crystal  symmetry  system  functional  remark  surface energy per unit area [J/m^2]
OsGa2  Fddd  (101) surface  r2SCAN  -  1.8
triclinic Co13 Fe2(02-3) surface  P-1  -  r2SCAN  -  2.4
ReN2  P21/c  (021) surface  r2SCAN  -  1.7
TbTiSi  P4/nmm  (001) surface  r2SCAN  -  0.8
Mg7In5  P4/mmm  (100) surface  r2SCAN  -  0.7
orthorhombic Fe1 Mn5(130) surface  Cmmm  -  r2SCAN  -  2.1
trigonal F2 K3 Na1 O6 P2(11-20) surface  P-3m1  -  r2SCAN  -  0.4
hexagonal Sc3 Sn1(10-10) surface  P6_3/mmc  -  r2SCAN  -  1.2
cubic ordered AlAs0.875P0.125(110) surface  F-43m  -  r2SCAN  -  0.9
TeCl  C2/m  (30-1) surface  r2SCAN+rVV10  -  0.2
cubic Bi13 O20(111) surface  I23  -  r2SCAN  -  0.5
CdMnTe2  R3m  (01-15) surface  r2SCAN+rVV10  may be polar  0.5
monoclinic K1 Na1 O4 Zn3(010) surface  Cm  -  r2SCAN  -  0.8
monoclinic Fe1 S6 Ta2(11-2) surface  Cm  without spin polarization  r2SCAN  may be polar  0.7
orthorhombic O1 Ti3 Zn1(011) surface  Cmcm  -  r2SCAN  -  2.1
gamma-lithium iodate(011) surface  -  -  r2SCAN  -  0.3